When a parallel bilayer of CdCl2 sliding from AbC AbC to AbC BcA stacking (sites lettered from the bottom, anions in capitals) is calculated with optB86b-vdW (remark: not checked against measurements), the unit-cell parameter frozen at the single-layer value is 3.819 Å and the maximum lateral shear stress between the layers, starting from AbC AbC stacking is 252 MPa.
When near-interface Al vacancy in Al2O3/Al0.25Ga0.75N(0001) (0.8 Å into the Al0.25Ga0.75N from interface 1, the Ga face, (0001), of Al0.25Ga0.75N against Al2O3, at a site bonded to 3 N + 1 O) is calculated with TASK (remark: one site in one model; the same calculation in HSE06 missed its lab check), the thermodynamic charge transition level ε(-1/-2) referenced to the Al0.25Ga0.75N valence band maximum is 1.30 eV and the thermodynamic charge transition level ε(-2/-3) referenced to the Al0.25Ga0.75N valence band maximum is 1.88 eV.